Calculated properties

- gaseous Ru(Me-amd)(CO), name: carbonyl(N,N'-dimethylacetamidinato)ruthenium: ωB97X-D3(BJ) Hirshfeld charge on the Ru atom 0.34 e, Hirshfeld charge on the N,N'-dimethylacetamidinato ligand -0.14 e, Hirshfeld charge on the carbonyl ligand -0.19 e, Hirshfeld spin population on the Ru atom 1.00, Hirshfeld spin population on the N,N'-dimethylacetamidinato ligand 0.02, Hirshfeld spin population on the carbonyl ligand -0.02
- gaseous Ru(chd)(CO)3⁺, doublet, cation of: tricarbonyl(1,3-cyclohexadiene)ruthenium: ωB97X-D3(BJ) Hirshfeld charge on the Ru atom 0.37 e, Hirshfeld charge on the 1,3-cyclohexadiene ligand 0.37 e, Hirshfeld charge on each carbonyl ligand 0.09 e, Hirshfeld spin population on the Ru atom 0.54, Hirshfeld spin population on the 1,3-cyclohexadiene ligand 0.27, lowest Hirshfeld spin population on one carbonyl ligand 0.05
- gaseous Ru(CO)4(SMe2)⁺, doublet, cation of: tetracarbonyl(dimethyl sulfide)ruthenium: ωB97X-D3(BJ) Hirshfeld charge on the Ru atom 0.26 e, least positive Hirshfeld charge on one carbonyl ligand 0.09 e, most positive Hirshfeld charge on one carbonyl ligand 0.11 e, Hirshfeld charge on the dimethyl sulfide ligand 0.39 e, Hirshfeld spin population on the Ru atom 0.65, lowest Hirshfeld spin population on one carbonyl ligand 0.07
- gaseous RuF(CO)4⁺, singlet, cation of: tetracarbonylfluororuthenium: ωB97X-D3(BJ) Hirshfeld charge on the Ru atom 0.54 e, Hirshfeld charge on the F atom -0.28 e, least positive Hirshfeld charge on one carbonyl ligand 0.13 e, most positive Hirshfeld charge on one carbonyl ligand 0.22 e
- gaseous Ru(OH), name: hydroxoruthenium: ωB97X-D3(BJ) Hirshfeld charge on the Ru atom 0.28 e, Hirshfeld charge on the hydroxo ligand -0.28 e, Hirshfeld spin population on the Ru atom 2.85, Hirshfeld spin population on the hydroxo ligand 0.15
- gaseous RuCpCl(CO)2, name: dicarbonylchloro(cyclopentadienyl)ruthenium: ωB97X-D3(BJ) Hirshfeld charge on the Ru atom 0.33 e, Hirshfeld charge on the cyclopentadienyl ligand 0.07 e, Hirshfeld charge on the Cl atom -0.37 e, Hirshfeld charge on each carbonyl ligand -0.01 e
- gaseous Ru(Me-amd), name: (N,N'-dimethylacetamidinato)ruthenium: ωB97X-D3(BJ) (remark: a ground state's spin is unsure) Hirshfeld charge on the Ru atom 0.24 e, Hirshfeld charge on the N,N'-dimethylacetamidinato ligand -0.24 e, Hirshfeld spin population on the Ru atom 2.77, Hirshfeld spin population on the N,N'-dimethylacetamidinato ligand 0.23
- gaseous RuF3(OH), name: trifluoro(hydroxo)ruthenium: ωB97X-D3(BJ) (remark: a ground state's spin is unsure) Hirshfeld charge on the Ru atom 0.94 e, least positive Hirshfeld charge on one F atom -0.28 e, most positive Hirshfeld charge on one F atom -0.25 e, Hirshfeld charge on the hydroxo ligand -0.13 e, Hirshfeld spin population on the Ru atom 3.05, lowest Hirshfeld spin population on one F atom 0.20
- gaseous Ru(CO)2(CNMe)⁻, doublet, anion of: dicarbonyl(methyl isocyanide)ruthenium: ωB97X-D3(BJ) Hirshfeld charge on the Ru atom 0.03 e, least positive Hirshfeld charge on one carbonyl ligand -0.36 e, most positive Hirshfeld charge on one carbonyl ligand -0.30 e, Hirshfeld charge on the methyl isocyanide ligand -0.37 e, Hirshfeld spin population on the Ru atom 0.62, lowest Hirshfeld spin population on one carbonyl ligand 0.12
- gaseous Ru(dmbd), name: (2,3-dimethylbutadiene)ruthenium: ωB97X-D3(BJ) Hirshfeld charge on the Ru atom 0.29 e, Hirshfeld charge on the 2,3-dimethylbutadiene ligand -0.30 e
- gaseous Ru(CO)3(NH3)⁻, doublet, anion of: amminetricarbonylruthenium: ωB97X-D3(BJ) Hirshfeld charge on the Ru atom -0.01 e, least positive Hirshfeld charge on one carbonyl ligand -0.39 e, most positive Hirshfeld charge on one carbonyl ligand -0.35 e, Hirshfeld charge on the ammine ligand 0.15 e, Hirshfeld spin population on the Ru atom 0.46, lowest Hirshfeld spin population on one carbonyl ligand 0.12
- gaseous Ru(acac), name: (acetylacetonato)ruthenium: ωB97X-D3(BJ) (remark: a ground state's spin is unsure) Hirshfeld charge on the Ru atom 0.27 e, Hirshfeld charge on the acetylacetonato ligand -0.27 e, Hirshfeld spin population on the Ru atom 1.00, Hirshfeld spin population on the acetylacetonato ligand 0.00
- gaseous RuH(CO), name: carbonylhydridoruthenium: ωB97X-D3(BJ) Hirshfeld charge on the Ru atom 0.28 e, Hirshfeld charge on the H atom -0.11 e, Hirshfeld charge on the carbonyl ligand -0.17 e, Hirshfeld spin population on the Ru atom 1.01, Hirshfeld spin population on the H atom -0.01, Hirshfeld spin population on the carbonyl ligand 0.00
- gaseous RuS3⁺, doublet, rearranged, cation of: ruthenium trisulfide: ωB97X-D3(BJ) Hirshfeld charge on the Ru atom 0.54 e, least positive Hirshfeld charge on one S atom 0.08 e, most positive Hirshfeld charge on one S atom 0.19 e, Hirshfeld spin population on the Ru atom 1.12, lowest Hirshfeld spin population on one S atom -0.47, highest Hirshfeld spin population on one S atom 0.81
- gaseous Ru(CO)2(PMe3), name: dicarbonyl(trimethylphosphine)ruthenium: ωB97X-D3(BJ) Hirshfeld charge on the Ru atom 0.03 e, least positive Hirshfeld charge on one carbonyl ligand -0.18 e, most positive Hirshfeld charge on one carbonyl ligand -0.11 e, Hirshfeld charge on the trimethylphosphine ligand 0.25 e
- gaseous Ru(dmbd)⁻, doublet, anion of: (2,3-dimethylbutadiene)ruthenium: ωB97X-D3(BJ) Hirshfeld charge on the Ru atom -0.31 e, Hirshfeld charge on the 2,3-dimethylbutadiene ligand -0.68 e, Hirshfeld spin population on the Ru atom 0.91, Hirshfeld spin population on the 2,3-dimethylbutadiene ligand 0.09
- gaseous RuCpEt(CO)2⁺, doublet, cation of: dicarbonyl(cyclopentadienyl)(ethyl)ruthenium: ωB97X-D3(BJ) Hirshfeld charge on the Ru atom 0.43 e, Hirshfeld charge on the cyclopentadienyl ligand 0.32 e, Hirshfeld charge on the ethyl ligand 0.02 e, Hirshfeld charge on each carbonyl ligand 0.11 e, Hirshfeld spin population on the Ru atom 0.61, Hirshfeld spin population on the cyclopentadienyl ligand 0.17
- gaseous Ru(O2CH)2⁻, doublet, anion of: bis(formato)ruthenium: ωB97X-D3(BJ) (remark: a ground state's spin is unsure) Hirshfeld charge on the Ru atom 0.05 e, Hirshfeld charge on each formato ligand -0.52 e, Hirshfeld spin population on the Ru atom 0.97, Hirshfeld spin population on each formato ligand 0.01
- gaseous RuCl(CO)3, name: tricarbonylchlororuthenium: ωB97X-D3(BJ) Hirshfeld charge on the Ru atom 0.32 e, Hirshfeld charge on the Cl atom -0.35 e, least positive Hirshfeld charge on one carbonyl ligand -0.07 e, most positive Hirshfeld charge on one carbonyl ligand 0.05 e, Hirshfeld spin population on the Ru atom 0.98, Hirshfeld spin population on the Cl atom 0.00
- gaseous RuMe2⁻, quartet, anion of: dimethylruthenium: ωB97X-D3(BJ) (remark: a ground state's spin is unsure) Hirshfeld charge on the Ru atom -0.03 e, Hirshfeld charge on each methyl ligand -0.48 e, Hirshfeld spin population on the Ru atom 2.85, Hirshfeld spin population on each methyl ligand 0.07
- gaseous RuH(CO)2⁻, singlet, anion of: dicarbonylhydridoruthenium: ωB97X-D3(BJ) Hirshfeld charge on the Ru atom -0.07 e, Hirshfeld charge on the H atom -0.28 e, least positive Hirshfeld charge on one carbonyl ligand -0.34 e, most positive Hirshfeld charge on one carbonyl ligand -0.31 e
- gaseous RuCl(CO)3⁺, singlet, cation of: tricarbonylchlororuthenium: ωB97X-D3(BJ) Hirshfeld charge on the Ru atom 0.57 e, Hirshfeld charge on the Cl atom -0.10 e, least positive Hirshfeld charge on one carbonyl ligand 0.16 e, most positive Hirshfeld charge on one carbonyl ligand 0.18 e
- gaseous RuBr2⁻, quartet, anion of: ruthenium dibromide: ωB97X-D3(BJ) Hirshfeld charge on the Ru atom -0.06 e, Hirshfeld charge on each Br atom -0.47 e, Hirshfeld spin population on the Ru atom 2.75, Hirshfeld spin population on each Br atom 0.13
- gaseous RuCpMe⁻, doublet, anion of: (cyclopentadienyl)(methyl)ruthenium: ωB97X-D3(BJ) (remark: a ground state's spin is unsure) Hirshfeld charge on the Ru atom 0.12 e, Hirshfeld charge on the cyclopentadienyl ligand -0.68 e, Hirshfeld charge on the methyl ligand -0.43 e, Hirshfeld spin population on the Ru atom 0.84, Hirshfeld spin population on the cyclopentadienyl ligand 0.10, Hirshfeld spin population on the methyl ligand 0.06